Calculated properties

GGA-PBE gives Li$_{4}$KBr$_{5}$ in P2$_{1}$ (compare: mixture) a volume in PBE of 29.11 Å³ per atom and a formation energy in PBE of -1.595 eV per atom.